Simulation summary

Calculations on the hexagonal La2RhAs2 (11-20) surface in P6_3/mmc (film thickness 6.4 Å) with r²SCAN yield a mean nearest-neighbour (NN) spacing of 2.752 Å, a slab thickness d between the centres of the outermost atoms of 4.352 Å and a shortest interatomic distance d_min of 2.337 Å.